1. Sc3Y2Ga2N7 (space group R3m): GW (G0W0@r2SCAN) calculated lowest direct bandgap 1.806 eV
2. PbHfSn₂O₆ (space group P4mm, #99): QSGW calculated lowest direct bandgap 4.219 eV
3. CoMnF₆ (space group R3̄, #148): HISS calculated lowest direct bandgap 3.210 eV, largest local magnetic moment (spin contribution) 2.747 μ_B
4. Ag2ZnSnS4 (space group Ama2): HSE06 calculated lowest direct bandgap 1.154 eV
5. Rb2MgF2I2 (space group I4/mmm): r²SCAN calculated lowest direct bandgap 4.089 eV
6. CsBrF6 (space group R-3m), +3% uniaxial strain along [0001]: HSE06 calculated lowest direct bandgap 5.301 eV, strain energy 0.299 meV atom⁻¹, uniaxial normal stress (compression negative) 0.309 GPa
7. HgPb₂STeSe (space group Cm, #8): r2SCANh calculated lowest direct bandgap 1.363 eV
8. Al₃In₃P₂Sb₃As (space group P1, #1), in the In₃Ga₃P₂Sb₃As lattice: HSE06 calculated lowest direct bandgap 1.104 eV
9. Ga₃Se₂S (space group P3m1, #156): rev-vdW-DF2 calculated lowest direct bandgap 0.762 eV
10. HfAg₃F₇ (space group Cm, #8), +2.4% strain along [100], no Poisson relaxation: LDA calculated lowest direct bandgap 1.522 eV
11. GeS2 (space group Fd-3m): HSE06 calculated lowest direct bandgap 1.431 eV
12. ScY₃O₆ (space group R3, #146), +1.6% strain applied along the [0001] axis: AK13 calculated lowest direct bandgap 5.380 eV
13. NiK₂H₄ (space group I4/mmm, #139), +0.75% [001]/[100] shear strain: r²SCAN calculated lowest direct bandgap 1.728 eV
14. YAgSTe (space group R-3m), on the lattice of YAuSTe: rev-vdW-DF2 calculated lowest direct bandgap 0.897 eV
15. PbH₃Br (space group Cmc2₁, #36): r2SCAN-L calculated lowest direct bandgap 3.438 eV
16. ordered Sr₂Zn₀.₅Cd₀.₅Ge₂OS₆ (space group P4̄, #81): LDA calculated lowest direct bandgap 2.329 eV